First-principles data

B3As2Sb (Imm2)
functional: vdW-DF3-opt1
remark: doubtful: it includes the strain energy of another functional's geometry
enthalpy of formation: 0.10 eV atom⁻¹